Computed values

With r²SCAN, we obtain for TaW2Mo5 [I4/mmm] an interband ε2 (3 eV) of 23 and an interband ε2 (5 eV) of 21.
With r²SCAN, we obtain for Ba2Zn3Ga [Cm] an interband ε2 (0.5 eV) of 43, an interband ε2 (0.75 eV) of 37, an interband ε2 (1 eV) of 33, an interband ε2 (1.25 eV) of 24, an interband ε2 (1.5 eV) of 21 and an interband ε2 (2 eV) of 16.
Calculations on Zr5Ru4Ag [P4/mmm] with r²SCAN yield an interband ε2 (0.5 eV) of 51, an interband ε2 (0.75 eV) of 50, an interband ε2 (1 eV) of 35, an interband ε2 (1.25 eV) of 32, an interband ε2 (1.5 eV) of 27 and an interband ε2 (2 eV) of 20.
Calculations on MgPdIn [I4mm] with r²SCAN yield an interband ε2 (3 eV) of 13 and an interband ε2 (5 eV) of 5.3.
With r²SCAN, we obtain for hexagonal Ce3Al an interband ε2 (3 eV) of 16 and an interband ε2 (5 eV) of 5.5.
Calculations on LaGeSi [Imma] with r²SCAN yield an interband ε2 (0.5 eV) of 66, an interband ε2 (0.75 eV) of 51, an interband ε2 (1 eV) of 39, an interband ε2 (1.25 eV) of 29, an interband ε2 (1.5 eV) of 24 and an interband ε2 (2 eV) of 16.
With r²SCAN, we obtain for ScNbZn4 [F-43m] an interband ε2 (0.5 eV) of 49, an interband ε2 (0.75 eV) of 41, an interband ε2 (1 eV) of 28, an interband ε2 (1.25 eV) of 22, an interband ε2 (1.5 eV) of 28 and an interband ε2 (2 eV) of 20.
With r²SCAN, we obtain for Zr5AlSb2 [I4/mcm] an interband ε2 (3 eV) of 11 and an interband ε2 (5 eV) of 8.8.
With r²SCAN, we obtain for Sc4MgIr2Ga [R-3m] an interband ε2 (3 eV) of 12 and an interband ε2 (5 eV) of 12.
With r²SCAN, we obtain for CaFe2Ga2C [P4/mmm] an interband ε2 (3 eV) of 13 and an interband ε2 (5 eV) of 8.2.
With r²SCAN, we obtain for Sr2CuGa3Sn4 [P-4m2] an interband ε2 (0.5 eV) of 39, an interband ε2 (0.75 eV) of 23, an interband ε2 (1 eV) of 20, an interband ε2 (1.25 eV) of 15, an interband ε2 (1.5 eV) of 20 and an interband ε2 (2 eV) of 29.
Calculations on Ni9SiSb2 [P4/mmm] with r²SCAN yield an interband ε2 (0.5 eV) of 31, an interband ε2 (0.75 eV) of 25, an interband ε2 (1 eV) of 50, an interband ε2 (1.25 eV) of 49, an interband ε2 (1.5 eV) of 46 and an interband ε2 (2 eV) of 21.
Calculations on HfNi2Zn [P63/mmc] with r²SCAN yield an interband ε2 (3 eV) of 11 and an interband ε2 (5 eV) of 8.0.
With r²SCAN, we obtain for W5Mo [C2/m] an interband ε2 (0.5 eV) of 18, an interband ε2 (0.75 eV) of 27, an interband ε2 (1 eV) of 20, an interband ε2 (1.25 eV) of 17, an interband ε2 (1.5 eV) of 19 and an interband ε2 (2 eV) of 27.
Calculations on MgNi2IrB [P4/mmm] with r²SCAN yield an interband ε2 (0.5 eV) of 35, an interband ε2 (0.75 eV) of 53, an interband ε2 (1 eV) of 54, an interband ε2 (1.25 eV) of 40, an interband ε2 (1.5 eV) of 32 and an interband ε2 (2 eV) of 20.
With r²SCAN, we obtain for Zr2Ta2Rh [I4/mmm] an interband ε2 (3 eV) of 14 and an interband ε2 (5 eV) of 11.
With r²SCAN+rVV10, we obtain for ZrAt2Br [Cmcm] an interband ε2 (3 eV) of 5.9 and an interband ε2 (5 eV) of 6.3.
Calculations on Y2NiRh2Si3 [Amm2] with r²SCAN yield an interband ε2 (3 eV) of 8.5 and an interband ε2 (5 eV) of 8.1.
With r²SCAN, we obtain for CaZnAl [R-3m] an interband ε2 (0.5 eV) of 89, an interband ε2 (0.75 eV) of 82, an interband ε2 (1 eV) of 56, an interband ε2 (1.25 eV) of 36, an interband ε2 (1.5 eV) of 26 and an interband ε2 (2 eV) of 15.
Calculations on Rh6ZnAs4 [P-6m2] with r²SCAN yield an interband ε2 (3 eV) of 16 and an interband ε2 (5 eV) of 9.9.
Calculations on La2YGa2 [P4/mbm] with r²SCAN yield an interband ε2 (3 eV) of 8.7 and an interband ε2 (5 eV) of 11.
Calculations on Ti3NiRu2 [P4/mmm] with r²SCAN yield an interband ε2 (3 eV) of 31 and an interband ε2 (5 eV) of 13.
Calculations on BaNi2N4 [Cmmm] with r²SCAN yield an interband ε2 (0.5 eV) of 3.5, an interband ε2 (0.75 eV) of 3.8, an interband ε2 (1 eV) of 6.3, an interband ε2 (1.25 eV) of 11, an interband ε2 (1.5 eV) of 9.3 and an interband ε2 (2 eV) of 9.3.
Calculations on BaPt2Cu [R-3m] with r²SCAN yield an interband ε2 (0.5 eV) of 18, an interband ε2 (0.75 eV) of 15, an interband ε2 (1 eV) of 13, an interband ε2 (1.25 eV) of 11, an interband ε2 (1.5 eV) of 8.5 and an interband ε2 (2 eV) of 8.1.
Calculations on Sc3S4 [C2/m] with r²SCAN yield an interband ε2 (0.5 eV) of 5.6, an interband ε2 (0.75 eV) of 4.7, an interband ε2 (1 eV) of 4.8, an interband ε2 (1.25 eV) of 1.9, an interband ε2 (1.5 eV) of 1.2 and an interband ε2 (2 eV) of 0.60.
With r²SCAN, we obtain for Hf2GaN [R3m] an interband ε2 (3 eV) of 14 and an interband ε2 (5 eV) of 6.9.
With r²SCAN, we obtain for Pd3B [P6322] an interband ε2 (0.5 eV) of 54, an interband ε2 (0.75 eV) of 36, an interband ε2 (1 eV) of 27, an interband ε2 (1.25 eV) of 29, an interband ε2 (1.5 eV) of 22 and an interband ε2 (2 eV) of 16.
With r²SCAN, we obtain for SrHfTiIr2 [I-4m2] an interband ε2 (3 eV) of 11 and an interband ε2 (5 eV) of 11.
With r²SCAN, we obtain for ScPd2Si3 [C2/m] an interband ε2 (3 eV) of 15 and an interband ε2 (5 eV) of 8.3.
With r²SCAN, we obtain for Sc2MgHf2 [P-3m1] an interband ε2 (0.5 eV) of 85, an interband ε2 (0.75 eV) of 48, an interband ε2 (1 eV) of 45, an interband ε2 (1.25 eV) of 31, an interband ε2 (1.5 eV) of 23 and an interband ε2 (2 eV) of 20.
Calculations on Heusler ScPt2Al with r²SCAN yield an interband ε2 (0.5 eV) of 56, an interband ε2 (0.75 eV) of 47, an interband ε2 (1 eV) of 56, an interband ε2 (1.25 eV) of 19, an interband ε2 (1.5 eV) of 8.7 and an interband ε2 (2 eV) of 3.8.
Calculations on CaMnFeC2 [I-4m2] with r²SCAN yield an interband ε2 (3 eV) of 9.7 and an interband ε2 (5 eV) of 8.6.